Computed values

an O vacancy near the interface of SiO2 on the polar faces of Al0.25Ga0.75N, 1.4 Å into the amorphous SiO2 from interface 1, the metal face, (0001), of Al0.25Ga0.75N against SiO2, at a site bonded to 1 Ga + 2 Si
functional: HISS
remark: one site in one model; shallow levels aren't counted; includes a wider rearrangement of the stack
thermodynamically stable charge state for E_F at the Al0.25Ga0.75N valence band maximum: 2 e
stable charge q at the Al0.25Ga0.75N conduction-band edge Fermi level position: -2 e

nitrogen dangling bond with three Ga neighbours plus an added F atom, near the interface of an Al2O3 on Al0.25Ga0.75N(0001) stack, distance from interface 2 1.2 Å, within Al0.25Ga0.75N, (000-1) N-face in contact with Al2O3
functional: TASK
remark: one site in one model; shallow levels aren't counted; a lower structure may be missing; the passivant doesn't stay bonded at the defect; the defect moves or rebonds away from this site; its depth differs with its charge
thermodynamically stable charge state for E_F at the Al0.25Ga0.75N valence band maximum: 0.00 e
stable charge q at the Al0.25Ga0.75N conduction-band edge Fermi level position: -2 e

an N dangling bond (backed by two Si) near the interface of Si3N4 on the polar faces of Al0.25Ga0.75N, 2.8 Å into the amorphous Si3N4 from interface 1, the metal face, (0001), of Al0.25Ga0.75N against Si3N4
functional: TASK
remark: one site in one model; shallow levels aren't counted
thermodynamically stable charge state for E_F at the Al0.25Ga0.75N valence band maximum: 1 e
stable charge q at the Al0.25Ga0.75N conduction-band edge Fermi level position: -1 e